Simulation summary

compound, space group, theory, electron effective mass [m_e]
trigonal KPbTlBr6, "P312, #149", r²SCAN, 0.95
monoclinic Al2TeSSe, "Cc, #9", PBEsol+D3(BJ), 0.34
AuAlS2, Pccm, TASK, 0.37
Ba3TiSn2O9, P-3m1, GGA-PBEsol, 0.35